Simulation summary

| formula | space group | case | functional | remark | result | lab value |
|---|---|---|---|---|---|---|
| Al3 Fe1 Mn2 | P4/mmm | biaxially strained by +2% in the (001) plane | PBEsol | - | mean atomic volume 12.4 Å³ per atom | - |
| LaInH6 | R-3m | - | optB86b-vdW | - | electronic DOS in a window of about ±0.2 eV centered on the Fermi energy 0.124 states/eV per atom | - |
| Kr | Fm-3m | (111) biaxial strain, ε∥ = +3%, ε⊥ = 0 | mBEEF | - | calculated band-gap energy 7.75 eV | unstrained Kr (solid, Fm-3m): band gap = 11.61 eV |
| LuCrB4 | Cmmm | - | r2SCAN | - | mean atomic volume 9.3 Å³ per atom | - |
| Cu1 In2 Ni2 Pd1 | P-6m2 | - | r2SCAN+rVV10 | - | electronic DOS in a window of about ±0.2 eV centered on the Fermi energy 0.462 states/eV per atom | - |
| La2 Pb1 Se3 | P-3m1 | - | SevenNet-0 (machine-learned potential) | without LO-TO splitting | highest phonon wavenumber at q = 0 (without LO–TO splitting) 152 cm-1 | - |
| As1 Mn1 Mo1 | P4/nmm | - | PBEsol | - | unit-cell edge length a 3.772 Å; lattice parameter c 6.336 Å; crystal density 8.320 g/cm3; average distance from each atom to its closest neighbor 2.518 Å; shortest Mn–neighbor distance in the first coordination shell 2.450 Å; largest Mn–ligand distance in the first coordination shell 2.762 Å | - |
| Cu6GeO8 | Fm-3m | at 6 GPa | r2SCAN | - | electronic DOS in a window of about ±0.4 eV centered on the Fermi energy 0.414 states/eV per atom | - |